DFT results

compound	symmetry	functional	result
Gd₅Ir₂	C2/c	r²SCAN	C44 33.0 GPa; C55 30.9 GPa; C66 15.0 GPa; C15 1.1 GPa; C25 -0.8 GPa; C35 0.8 GPa
HfZr4TiSi4	P4/m	r²SCAN	C16 -1.7 GPa
Fe3Ni5	Cmmm	r²SCAN	C11 296 GPa; C12 155 GPa; C13 165 GPa; C22 270 GPa; C23 173 GPa; C33 263 GPa
C₈H₈Cl₂CuN₄O₈	C2/c	r2SCAN+rVV10	C11 39.2 GPa; C12 13.8 GPa; C13 20.4 GPa; C22 65.3 GPa; C23 46.6 GPa; C33 70.1 GPa
Bi2CoPtO8	Cmmm	r2SCAN+U	C44 76.9 GPa; C55 74.8 GPa; C66 25.0 GPa
monoclinic germanium monophosphide	-	r2SCAN+rVV10	C44 27.7 GPa; C55 24.0 GPa; C66 40.8 GPa; C15 21.1 GPa; C25 10.9 GPa; C35 23.4 GPa
SnS2	R-3m	r2SCAN+rVV10	C11 135 GPa; C12 35.6 GPa; C13 11.1 GPa; C33 28.3 GPa; C44 9.6 GPa; C14 -1.2 GPa
Sr2CaLaSe4	P2/m	r2SCAN+rVV10	C11 96.7 GPa; C12 28.5 GPa; C13 38.3 GPa; C22 98.2 GPa; C23 40.3 GPa; C33 86.9 GPa